crystal & symmetry & functional & formation energy [eV/atom] & lab value \\
\hline
C6H6CdINO3 & P-1 & r2SCAN+rVV10 & -0.48 & - \\
ScRuRhIn & F-43m, #216 & r²SCAN & -0.63 & - \\
BaIr2P2 & P3_221, #154 & r²SCAN & -0.98 & - \\
Ca2Ga2Sn & Cmmm & r²SCAN & -0.56 & - \\
Cr4Ni5Rh4 & I4/m, #87 & r²SCAN & -0.02 & - \\
AgCmTe2 & P-42_1m, #113 & r2SCAN+rVV10 & -0.99 & - \\
hexagonal La(OH)3 & - & r²SCAN & -2.09 & formation enthalpy = -1408.7 kJ/mol (298 K) \\
CoRu7 & P-6m2, #187 & r²SCAN & 0.08 & - \\